InPt4Sr in F-43m, no. 216 was studied in r²SCAN, where its density of states within about 0.2 eV of the Fermi level equals 0.322 states/eV per atom, its Drude plasma energy (mean over directions) equals 3.821 eV and its resistivity times mean free path, ρλ (mean over directions) equals 20.18 10⁻¹⁶ Ω m².

Ni7Li in Fm-3m, no. 225 was studied in LDA (VWN), where its net magnetic moment equals 0.5 μB per atom.

Within r²SCAN, Zn4SeS2Te in I-4, no. 82 (biaxial ε∥ = +2%, (100) plane) is found to have a lowest optical phonon at the zone centre (negative if imaginary) of 74.48 cm⁻¹, a mean electronic relative permittivity of 6.369 and a long-wavelength refractive index (mean over directions) of 2.524.

Within BEEF-vdW, SnInHf4N2 in P-6m2, no. 187 is found to have a volume of 17 Å³ per atom.

Within GGA-PBEsol, Mo2GeSi3 in P4mm, no. 99 is found to have a resistivity at 300 K of 18 μΩ cm.

Within GGA-PBEsol, InGaS2 in C2/c is found to have a volume of 23 Å³ per atom.

SrRa3O4 in Cmmm, no. 65 was studied in r²SCAN, where its mean electron effective mass equals 0.51 electron masses.

Within MS-PBEl, SrGa3Si in I4mm is found to have a volume of 21 Å³ per atom.

RhAuO2 in P63/mmc, no. 194 was studied in N12 (remark: doubtful), where its static dielectric constant equals 15.

Within GGA-PBEsol, RuSrSi3 in I4mm, no. 107 (same cell size and shape as SrRuGe3) is found to have a resistivity times mean free path, ρλ (along c) of 18.54 10⁻¹⁶ Ω m².

Ge4AsP3 in I4mm, no. 107 (6 GPa) was studied in GGA-PBEsol, where its volume equals 17 Å³ per atom.

Within HSE, Hg2MgTe3 in Imm2, no. 44 (2 GPa) is found to have a lowest optical phonon at the zone centre (negative if imaginary) of 22.64 cm⁻¹.